Simulation summary

CaHfSiO5 (C2/c), holes
functional: r2SCAN with spin–orbit coupling
absolute Seebeck coefficient S(T = 600 K) at doping level N = 1e+18 cm⁻³: 768 uV/K
absolute Seebeck coefficient S(T = 600 K) at doping level N = 1e+19 cm⁻³: 570 uV/K
absolute Seebeck coefficient S(T = 600 K) at doping level N = 1e+20 cm⁻³: 371 uV/K
absolute Seebeck coefficient S(T = 600 K) at doping level N = 1e+21 cm⁻³: 170 uV/K

orthorhombic cesium lead trichloride (Pnma)
functional: r2SCAN+rVV10
mean Cs on-site force constant: 22 N/m
mean Pb on-site force constant: 77 N/m
mean Cl on-site force constant: 34 N/m

SrCuScSe2S (Cmcm), electrons
functional: HSE06 with spin–orbit coupling
maximum power factor divided by relaxation time at room temperature: 3.5 ×10¹⁰ W/(m K² s)
maximum power factor divided by relaxation time at 600 K: 10 ×10¹⁰ W/(m K² s)
maximum power factor divided by relaxation time at 900 K: 19 ×10¹⁰ W/(m K² s)

Ba2TiS4 (P21/m), holes
functional: HSE06 with spin–orbit coupling
maximum power factor divided by relaxation time at room temperature: 14 ×10¹⁰ W/(m K² s)
maximum power factor divided by relaxation time at 600 K: 23 ×10¹⁰ W/(m K² s)
maximum power factor divided by relaxation time at 900 K: 26 ×10¹⁰ W/(m K² s)

LaNi2B2C (I4/mmm)
functional: DFT (r2SCAN)
root mean square atomic displacement (C, ∥ c, 298 K): 0.076 Å
root mean square atomic displacement (C, ⊥ c, 298 K): 0.077 Å

O3-sodium chromite (R-3m)
functional: r2SCAN+U and HSE06
max. polar LO freq.: 688 cm⁻¹

magnesium zirconate (R3c), electrons
functional: r2SCAN with spin–orbit coupling
absolute Seebeck coefficient S(T = 900 K) at doping level N = 1e+18 cm⁻³: -864 uV/K
absolute Seebeck coefficient S(T = 900 K) at doping level N = 1e+19 cm⁻³: -666 uV/K
absolute Seebeck coefficient S(T = 900 K) at doping level N = 1e+20 cm⁻³: -468 uV/K
absolute Seebeck coefficient S(T = 900 K) at doping level N = 1e+21 cm⁻³: -270 uV/K

Ba3SrTi4O12 (I4mm), holes
functional: r2SCAN with spin–orbit coupling
maximum power factor divided by relaxation time at room temperature: 14 ×10¹⁰ W/(m K² s)
maximum power factor divided by relaxation time at 600 K: 29 ×10¹⁰ W/(m K² s)
maximum power factor divided by relaxation time at 900 K: 47 ×10¹⁰ W/(m K² s)

RbScO2 (P63/mmc)
functional: DFT (r2SCAN)
average phonon frequency of the Rb atoms: 119 cm⁻¹
average phonon frequency of the Sc atoms: 267 cm⁻¹
average phonon frequency of the O atoms: 377 cm⁻¹

BaTa2V2O11 (R-3m)
functional: DFT (r2SCAN)
remark: has imaginary modes
maximum imaginary frequency in the phonon spectrum (given as negative): -36 cm⁻¹
phonon cutoff frequency: 1057 cm⁻¹
highest longitudinal-optic mode frequency at the Brillouin zone centre: 1057 cm⁻¹

2H-molybdenum diselenide, electrons
functional: PBEsol on HSE06 bands with spin–orbit coupling
transport effective mass along the a axis at room temperature: 0.62 m_e
conductivity effective mass along the c axis at room temperature: 0.54 m_e

RbAuTe (Pmma), holes
functional: r2SCAN with spin–orbit coupling
remark: The undoped crystal's own electrons and holes change the coefficient by 10 μV/K or more up to 10¹⁸ per cm³ at 900 K, and the second set's often at heavier doping and lower temperature too. Those values hang on the gap, and on giving electrons and holes the same relaxation time. r2SCAN usually makes a gap too narrow. HSE06 gives these bands a gap of 1.40 eV
absolute Seebeck coefficient S(T = 900 K) at doping level N = 1e+18 cm⁻³: 638 uV/K
absolute Seebeck coefficient S(T = 900 K) at doping level N = 1e+19 cm⁻³: 466 uV/K
absolute Seebeck coefficient S(T = 900 K) at doping level N = 1e+20 cm⁻³: 269 uV/K
absolute Seebeck coefficient S(T = 900 K) at doping level N = 1e+21 cm⁻³: 83 uV/K